Computed values

Q: What does HSE06 ΔSCF on r2SCAN+rVV10 geometries give for a surface Y atom (bonded to 5 O, and to 2 F of the adsorbate; 0.8 Å below the adsorbate-free surface's top heavy atom) beside reacted MoF6 (split into F5Mo (on O and Y) and F (on Y)) on clean (111) facet of bixbyite-structured Y₂O₃ (surface coverage 0.52 nm⁻²) (remark: its lab check passed, but had no case like this; other products may be lower; less sure for a transition metal in a compound)?
A: The Y 3d5/2 CLS relative to the substrate component is 0.47 eV.